Computed values

r2SCAN+U+rVV10 shifted to the HSE06 gap predicts that Br8KSn2V in P-1 has a calculated blueshift of the absorption onset from the bandgap of 0.05 eV, an E_onset (direct absorption, α = 10/μm) of 4.06 eV, a linear absorption coefficient (direct transitions, 589 nm) of 0.00 per μm and a η_max of an ideal 0.5 μm thick solar cell (direct transitions only) of 15.4 %.
r2SCAN shifted to the HSE06 gap gives ordered Ba1.5Ca0.5Ge in Ibam a calculated blueshift of the absorption onset from the bandgap of 0.07 eV, an E_onset (direct absorption, α = 10/μm) of 1.49 eV, a linear absorption coefficient (direct transitions, 589 nm) of 52 per μm and a η_max of an ideal 0.5 μm thick solar cell (direct transitions only) of 6.1 %.
r2SCAN+rVV10 shifted to the HSE06 gap gives Ag2Br4Pd in Cmce a calculated blueshift of the absorption onset from the bandgap of 0.25 eV, an E_onset (direct absorption, α = 10/μm) of 2.57 eV, a linear absorption coefficient (direct transitions, 589 nm) of 3.5 per μm and a η_max of an ideal 0.5 μm thick solar cell (direct transitions only) of 20.9 %.
r2SCAN+rVV10 shifted to the HSE06 gap predicts that LaNp2Rb3Te6 in C2/m has a calculated blueshift of the absorption onset from the bandgap of 0.42 eV, an E_onset (direct absorption, α = 10/μm) of 2.34 eV, a linear absorption coefficient (direct transitions, 589 nm) of 2.6 per μm and a η_max of an ideal 0.5 μm thick solar cell (direct transitions only) of 16.1 %.
r2SCAN shifted to the HSE06 gap predicts that O7Si2Tl6 in P-3 has a calculated blueshift of the absorption onset from the bandgap of 0.84 eV, an E_onset (direct absorption, α = 10/μm) of 3.67 eV, a linear absorption coefficient (direct transitions, 589 nm) of 0.00 per μm and a η_max of an ideal 0.5 μm thick solar cell (direct transitions only) of 9.2 %.
r2SCAN+rVV10 shifted to the HSE06 gap gives Li3Sm2DyTe6 in C2/m (remark: 4f levels left out) a calculated blueshift of the absorption onset from the bandgap of 1.29 eV, an E_onset (direct absorption, α = 10/μm) of 2.76 eV, a linear absorption coefficient (direct transitions, 589 nm) of 0.00 per μm and a η_max of an ideal 0.5 μm thick solar cell (direct transitions only) of 4.4 %.
r2SCAN shifted to the HSE06 gap gives ordered AgTe0.5S1.5 in Cc a calculated blueshift of the absorption onset from the bandgap of 0.12 eV, an E_onset (direct absorption, α = 10/μm) of 2.65 eV, a linear absorption coefficient (direct transitions, 589 nm) of 0.00 per μm and a η_max of an ideal 0.5 μm thick solar cell (direct transitions only) of 14.7 %.
r2SCAN shifted to the HSE06 gap gives Na4Cd3PuO8 in R-3m a calculated blueshift of the absorption onset from the bandgap of 0.64 eV, an E_onset (direct absorption, α = 10/μm) of 3.18 eV, a linear absorption coefficient (direct transitions, 589 nm) of 0.14 per μm and a η_max of an ideal 0.5 μm thick solar cell (direct transitions only) of 8.2 %.